Computed values

| Formula | Symmetry | Case | Theory | Remark | Result |
|---|---|---|---|---|---|
| Al1 As2 Ga7 P6 | Cmm2 | Si_As center, 1 of 4 replaced | r2SCAN+rVV10 | doubtful | total spin moment per cell 0.332 μB; maximum atom-resolved spin moment 0.076 μB |
| Be1 Se1 | P4/nmm | neutral V_Be center, 64-atom supercell | M06-SX | doubtful | total spin moment per cell 2 μB |
| Cu1 H2 K1 | C2/m | neutral V_H center (site 1 of 2), 32-atom supercell | LDA | doubtful | total spin moment per cell 0.333 μB; maximum atom-resolved spin moment 0.073 μB |
| AcOBr | P4/nmm | Se substituting for Br, 12.5% Se | PBEsol | - | total spin moment per cell 1 μB; maximum atom-resolved spin moment 0.565 μB |